First-principles data

crystal; space group; functional; result
GaTi4N2S; P-6m2; r2SCAN; "electron occupation of the 4s subshell per gallium atom 1.2; barycentre of the filled part of the Ga 4s band referenced to the Fermi energy -6.34 eV; electron occupation of the 4p subshell per gallium atom 2.3; barycentre of the filled part of the Ga 4p band referenced to the Fermi energy -2.83 eV; electron occupation of the 3d subshell per titanium atom 2.7; barycentre of the filled part of the Ti 3d band referenced to the Fermi energy -2.97 eV"
PuRb4O4; C2/m; r²SCAN+rVV10; "electron occupation of the 2p subshell per oxygen atom 4.8; barycentre of the filled part of the O 2p band referenced to the Fermi energy -3.72 eV"
K6MgTe4; P63mc; r²SCAN+rVV10; "electron occupation of the 3p subshell per potassium atom 6.0; occupied K 3p band centre relative to the VBM -13.68 eV; electron occupation of the 5s subshell per tellurium atom 1.8; occupied Te 5s band centre relative to the VBM -9.26 eV; electron occupation of the 5p subshell per tellurium atom 5.4; occupied Te 5p band centre relative to the VBM -0.76 eV"
C9H12N4S2; Fdd2; r²SCAN+rVV10; "electron occupation of the 2p subshell per carbon atom 2.7; occupied C 2p band centre relative to the VBM -6.36 eV; electron occupation of the 1s subshell per hydrogen atom 0.6; occupied H 1s band centre relative to the VBM -6.82 eV; electron occupation of the 2p subshell per nitrogen atom 3.1; occupied N 2p band centre relative to the VBM -6.81 eV"
Al2Rh4MnMg; P4/mmm; r2SCAN; "electron occupation of the 3d subshell per manganese atom 5.5; barycentre of the filled part of the Mn 3d band referenced to the Fermi energy -2.85 eV; electron occupation of the 4d subshell per rhodium atom 8.6; barycentre of the filled part of the Rh 4d band referenced to the Fermi energy -2.65 eV; electron occupation of the 3p subshell per aluminum atom 2.3; barycentre of the filled part of the Al 3p band referenced to the Fermi energy -3.64 eV"
Ag2AsS2; C2/m; r2SCAN; "electron occupation of the 4d subshell per silver atom 9.8; barycentre of the filled part of the Ag 4d band referenced to the Fermi energy -4.05 eV; electron occupation of the 4s subshell per arsenic atom 1.7; barycentre of the filled part of the As 4s band referenced to the Fermi energy -11.20 eV; electron occupation of the 4p subshell per arsenic atom 3.1; electron occupation of the 3p subshell per sulfur atom 4.7"
Pt3Cu2O8; C2/m; r²SCAN+U; "electron occupation of the 3d subshell per copper atom 9.2; occupied Cu 3d band centre relative to the VBM -4.51 eV; electron occupation of the 5d subshell per platinum atom 7.6; occupied Pt 5d band centre relative to the VBM -4.32 eV; electron occupation of the 2p subshell per oxygen atom 4.9; occupied O 2p band centre relative to the VBM -4.64 eV"
VTeSe; P-1; r²SCAN+rVV10; "electron occupation of the 4p subshell per selenium atom 4.5; barycentre of the filled part of the Se 4p band referenced to the Fermi energy -3.25 eV"